Calculated properties

reaction TaH* + H* → Ta* + H2* on N-terminated ε-TaN(10-11) by r²SCAN+rVV10//rev-vdW-DF2 (remark: the same calculation in rev-vdW-DF2 missed its lab check; probably too high; no saddle, and the path may rise further; a reactant or product has no intact minimum) → proposed-path barrier height with the reactants adsorbed far apart as the zero of energy 2.25 eV
the reaction Zn(C2H5)* + MoO2I2* → Zn(C2H5)I* + MoO2I* on Mo(110) by r²SCAN+rVV10//rev-vdW-DF2 (remark: the same calculation in rev-vdW-DF2 missed its lab check; close to its periodic image, so may depend on the cell's size; no saddle, and the path may rise further; a reactant or product has no intact minimum) → proposed-path barrier height with the reactants adsorbed far apart as the zero of energy 0.65 eV
ZnCl* + H* → Zn* + HCl* on the Ir(111) surface by r²SCAN+rVV10//rev-vdW-DF2 (remark: the same calculation in rev-vdW-DF2 missed its lab check; no saddle was found on the path) → proposed-path barrier height with the reactants adsorbed far apart as the zero of energy 1.63 eV
reaction TiCl* + H* → Ti* + HCl* on Si/Ti-terminated C54-TiSi2(131) (axes a < b < c) by RPBE//rev-vdW-DF2 (remark: freeing the products takes more than this barrier; no saddle, and the path may rise further; a reactant or product has no intact minimum) → proposed-path barrier height with the reactants adsorbed far apart as the zero of energy 2.01 eV